Hf₂GeO₅ (Pnma) (ISPIN = 1) was studied in r2SCAN+rVV10, where its computed band gap equals 3.10 eV. Cu₅Ti₅Ta₄NbO₂₅ (Pnma) was studied in DFT (r2SCAN), where its mass density equals 5.07 g/cm³, its energy above the convex hull of competing phases equals 41 meV per atom, its energy of cohesion equals 6.44 eV per atom and its density of states at the Fermi level equals 0.00 per eV per atom. HgCdTeSe (R3m) was studied in r2SCAN+rVV10, where its modulus of rigidity equals 13 GPa and its Young's modulus of elasticity equals 37 GPa. Within the RPA on a reaction (on r2SCAN's orbitals, with some energies from r2SCAN), Mn₂NiAs₂ (P4̄m2) (reaction: uptake_N2) (remark: from its rivals) is found to have a RPA energy release (−ΔE) for the N₂ uptake reaction of 0.47 eV per molecule.